DFT results

[r2SCAN+rVV10] K2AuBr7 (I4/mmm): electron occupation of the 3p subshell per potassium atom = 6.0, band center ε_3p − E_VBM of occupied K states = -13.18 eV, electron occupation of the 5d subshell per gold atom = 9.2, band center ε_5d − E_VBM of occupied Au states = -3.95 eV, electron occupation of the 4p subshell per bromine atom = 5.3, band center ε_4p − E_VBM of occupied Br states = -1.85 eV
[r2SCAN+rVV10] C2H8Cl2CoN4S2 (Cc): electron occupation of the 1s subshell per hydrogen atom = 0.5, band center ε_1s − E_VBM of occupied H states = -8.77 eV, electron occupation of the 3p subshell per sulfur atom = 4.4, band center ε_3p − E_VBM of occupied S states = -2.56 eV, electron occupation of the 3p subshell per chlorine atom = 5.6, band center ε_3p − E_VBM of occupied Cl states = -2.96 eV
[r2SCAN+U+rVV10] CsPb2MnBr8 (P-1): electron occupation of the 5p subshell per cesium atom = 6.0, occupied Cs 5p band center relative to the Fermi level = -7.16 eV, electron occupation of the 6s subshell per lead atom = 2.0, occupied Pb 6s band center relative to the Fermi level = -6.84 eV, electron occupation of the 6p subshell per lead atom = 1.4, electron occupation of the 3d subshell per manganese atom = 5.2
[r²SCAN] Fr2SiO2(OH)2 (P-1): electron occupation of the 1s subshell per hydrogen atom = 0.4, band center ε_1s − E_VBM of occupied H states = -7.00 eV, electron occupation of the 3p subshell per silicon atom = 1.0, band center ε_3p − E_VBM of occupied Si states = -4.01 eV, electron occupation of the 2p subshell per oxygen atom = 5.2, band center ε_2p − E_VBM of occupied O states = -2.43 eV
[r2SCAN+rVV10] C12H8Br2HgN4 (P-1): electron occupation of the 1s subshell per hydrogen atom = 0.7, band center ε_1s − E_VBM of occupied H states = -5.76 eV, electron occupation of the 4p subshell per bromine atom = 5.5, band center ε_4p − E_VBM of occupied Br states = -0.81 eV
[r²SCAN] SmFe4Al8 (I4/mmm): electron occupation of the 5d subshell per samarium atom = 2.6, occupied Sm 5d band center relative to the Fermi level = -2.61 eV, electron occupation of the 3d subshell per iron atom = 6.9, occupied Fe 3d band center relative to the Fermi level = -2.28 eV, electron occupation of the 3p subshell per aluminum atom = 2.3, occupied Al 3p band center relative to the Fermi level = -3.77 eV
[r2SCAN+rVV10] ordered La3SnTe0.5Se1.5 (C2/m): electron occupation of the 5d subshell per lanthanum atom = 2.0, occupied La 5d band center relative to the Fermi level = -2.63 eV, electron occupation of the 4f subshell per lanthanum atom = 0.2, occupied La 4f band center relative to the Fermi level = -1.93 eV, electron occupation of the 5s subshell per tin atom = 1.3, occupied Sn 5s band center relative to the Fermi level = -6.78 eV
[r2SCAN+rVV10] LiBiO2 (P4/nmm): electron occupation of the 6s subshell per bismuth atom = 1.7, band center ε_6s − E_VBM of occupied Bi states = -8.83 eV, electron occupation of the 6p subshell per bismuth atom = 1.5, band center ε_6p − E_VBM of occupied Bi states = -3.79 eV, electron occupation of the 2p subshell per oxygen atom = 5.1, band center ε_2p − E_VBM of occupied O states = -2.60 eV
[r²SCAN] WCrP (Pnma): electron occupation of the 5d subshell per tungsten atom = 5.1, occupied W 5d band center relative to the Fermi level = -3.55 eV, electron occupation of the 3d subshell per chromium atom = 5.4, occupied Cr 3d band center relative to the Fermi level = -2.40 eV, electron occupation of the 3p subshell per phosphorus atom = 3.5, occupied P 3p band center relative to the Fermi level = -6.01 eV
[r²SCAN] Sc3Au2In2 (Cmmm): electron occupation of the 3d subshell per scandium atom = 1.8, occupied Sc 3d band center relative to the Fermi level = -1.81 eV, electron occupation of the 5d subshell per gold atom = 9.6, occupied Au 5d band center relative to the Fermi level = -5.21 eV, electron occupation of the 5s subshell per indium atom = 1.2, occupied In 5s band center relative to the Fermi level = -5.84 eV
[r²SCAN] La6CoRh2Au (R3): electron occupation of the 5d subshell per lanthanum atom = 2.1, occupied La 5d band center relative to the Fermi level = -1.82 eV, electron occupation of the 4f subshell per lanthanum atom = 0.2, occupied La 4f band center relative to the Fermi level = -1.77 eV, electron occupation of the 3d subshell per cobalt atom = 8.0, occupied Co 3d band center relative to the Fermi level = -1.59 eV
[r2SCAN+rVV10] Sr4Bi2S (Cmce): electron occupation of the 6s subshell per bismuth atom = 1.8, band center ε_6s − E_VBM of occupied Bi states = -9.61 eV, electron occupation of the 6p subshell per bismuth atom = 4.9, band center ε_6p − E_VBM of occupied Bi states = -1.03 eV, electron occupation of the 3p subshell per sulfur atom = 5.4, band center ε_3p − E_VBM of occupied S states = -3.53 eV
[r²SCAN] Ni4Zn3Ga (Pmma): electron occupation of the 3d subshell per nickel atom = 9.0, occupied Ni 3d band center relative to the Fermi level = -1.90 eV, electron occupation of the 3d subshell per zinc atom = 10, occupied Zn 3d band center relative to the Fermi level = -7.52 eV, electron occupation of the 4s subshell per gallium atom = 1.4, occupied Ga 4s band center relative to the Fermi level = -7.70 eV
[r2SCAN+rVV10] Ba6As3IBr2 (C2/m): electron occupation of the 5p subshell per iodine atom = 5.7, band center ε_5p − E_VBM of occupied I states = -3.72 eV, electron occupation of the 4p subshell per bromine atom = 5.8, band center ε_4p − E_VBM of occupied Br states = -4.10 eV
[r²SCAN] Sc4Ru5Ga (P4/mmm): electron occupation of the 3d subshell per scandium atom = 1.8, occupied Sc 3d band center relative to the Fermi level = -1.84 eV, electron occupation of the 4d subshell per ruthenium atom = 7.5, occupied Ru 4d band center relative to the Fermi level = -1.74 eV, electron occupation of the 4s subshell per gallium atom = 1.1, occupied Ga 4s band center relative to the Fermi level = -7.03 eV
[r2SCAN+rVV10] C18H15N3O (P-1): electron occupation of the 2p subshell per carbon atom = 2.8, band center ε_2p − E_VBM of occupied C states = -5.34 eV, electron occupation of the 1s subshell per hydrogen atom = 0.7, band center ε_1s − E_VBM of occupied H states = -6.46 eV, electron occupation of the 2p subshell per oxygen atom = 4.6, band center ε_2p − E_VBM of occupied O states = -3.85 eV
[r2SCAN+rVV10] MnIn2SbSe6 (C2/c): electron occupation of the 3d subshell per manganese atom = 5.3, occupied Mn 3d band center relative to the Fermi level = -3.33 eV, electron occupation of the 5s subshell per indium atom = 1.0, occupied In 5s band center relative to the Fermi level = -6.51 eV, electron occupation of the 5p subshell per indium atom = 1.6, electron occupation of the 5s subshell per antimony atom = 1.9
[r2SCAN+rVV10] Ba2ZrTe4 (P2_1/m): electron occupation of the 5p subshell per barium atom = 6.0, band center ε_5p − E_VBM of occupied Ba states = -13.12 eV, electron occupation of the 4d subshell per zirconium atom = 2.9, electron occupation of the 5s subshell per tellurium atom = 1.8, band center ε_5s − E_VBM of occupied Te states = -9.99 eV, electron occupation of the 5p subshell per tellurium atom = 4.9
[r²SCAN] BaPtV2O8 (C2/m): electron occupation of the 2p subshell per oxygen atom = 4.8, band center ε_2p − E_VBM of occupied O states = -3.02 eV
[r²SCAN] Ga2Al (P4/mmm): electron occupation of the 4s subshell per gallium atom = 1.2, occupied Ga 4s band center relative to the Fermi level = -5.77 eV, electron occupation of the 4p subshell per gallium atom = 1.9, occupied Ga 4p band center relative to the Fermi level = -3.96 eV, electron occupation of the 3p subshell per aluminum atom = 1.9, occupied Al 3p band center relative to the Fermi level = -5.23 eV
[r2SCAN+U] K4Mg3MnF12 (Im-3m): electron occupation of the 3p subshell per potassium atom = 6.0, band center ε_3p − E_VBM of occupied K states = -12.20 eV, electron occupation of the 3d subshell per manganese atom = 5.1, band center ε_3d − E_VBM of occupied Mn states = -1.61 eV, electron occupation of the 2p subshell per fluorine atom = 5.8, band center ε_2p − E_VBM of occupied F states = -4.03 eV
[r²SCAN] TiVB2 (Amm2): electron occupation of the 3d subshell per titanium atom = 2.9, occupied Ti 3d band center relative to the Fermi level = -2.09 eV, electron occupation of the 3d subshell per vanadium atom = 3.9, occupied V 3d band center relative to the Fermi level = -1.88 eV, electron occupation of the 2p subshell per boron atom = 2.6, occupied B 2p band center relative to the Fermi level = -3.83 eV
[r²SCAN] Ca4Cu3Ag (Pmm2): electron occupation of the 3d subshell per copper atom = 9.9, occupied Cu 3d band center relative to the Fermi level = -2.97 eV, electron occupation of the 4d subshell per silver atom = 9.9, occupied Ag 4d band center relative to the Fermi level = -5.40 eV
[r²SCAN] Sc2Ti2N3 (C2/m): electron occupation of the 3d subshell per scandium atom = 1.7, occupied Sc 3d band center relative to the Fermi level = -2.91 eV, electron occupation of the 3d subshell per titanium atom = 2.6, occupied Ti 3d band center relative to the Fermi level = -2.74 eV, electron occupation of the 2p subshell per nitrogen atom = 4.2, occupied N 2p band center relative to the Fermi level = -4.66 eV
[r²SCAN] Sr2Pd4AuAs3 (P-4m2): electron occupation of the 4p subshell per arsenic atom = 3.9, occupied As 4p band center relative to the Fermi level = -3.55 eV
[r²SCAN] La5Sn3Cl (P6_3/mcm): electron occupation of the 5p subshell per tin atom = 3.0, occupied Sn 5p band center relative to the Fermi level = -1.53 eV, electron occupation of the 3p subshell per chlorine atom = 5.3, occupied Cl 3p band center relative to the Fermi level = -6.56 eV
[r²SCAN] Fr2RbYbF6 (Fm-3m): electron occupation of the 2p subshell per fluorine atom = 5.7, band center ε_2p − E_VBM of occupied F states = -2.90 eV
[r²SCAN] Li3ScTi2Se6 (C2/m): electron occupation of the 3d subshell per scandium atom = 1.7, electron occupation of the 3d subshell per titanium atom = 2.7, occupied Ti 3d band center relative to the Fermi level = -2.62 eV, electron occupation of the 4p subshell per selenium atom = 4.9, occupied Se 4p band center relative to the Fermi level = -3.55 eV
[r2SCAN+rVV10] C16H16ClNO3 (P2_1): electron occupation of the 2p subshell per carbon atom = 2.7, band center ε_2p − E_VBM of occupied C states = -5.25 eV, electron occupation of the 1s subshell per hydrogen atom = 0.7, band center ε_1s − E_VBM of occupied H states = -5.68 eV, electron occupation of the 2p subshell per oxygen atom = 4.2, band center ε_2p − E_VBM of occupied O states = -4.55 eV
[r²SCAN] La8Cu2In (C2/m): electron occupation of the 5s subshell per indium atom = 1.2, occupied In 5s band center relative to the Fermi level = -5.28 eV, electron occupation of the 5p subshell per indium atom = 2.1, occupied In 5p band center relative to the Fermi level = -1.28 eV
[r²SCAN] AmSeS (P2_1/c): electron occupation of the 6d subshell per americium atom = 1.9, electron occupation of the 5f subshell per americium atom = 6.5, occupied Am 5f band center relative to the Fermi level = -0.67 eV, electron occupation of the 4p subshell per selenium atom = 4.1, occupied Se 4p band center relative to the Fermi level = -3.40 eV, electron occupation of the 3p subshell per sulfur atom = 4.5
[r²SCAN] Sc2Pd2Al (C2/c): electron occupation of the 3d subshell per scandium atom = 1.7, occupied Sc 3d band center relative to the Fermi level = -2.08 eV, electron occupation of the 4d subshell per palladium atom = 9.3, occupied Pd 4d band center relative to the Fermi level = -3.89 eV, electron occupation of the 3p subshell per aluminum atom = 2.6, occupied Al 3p band center relative to the Fermi level = -2.65 eV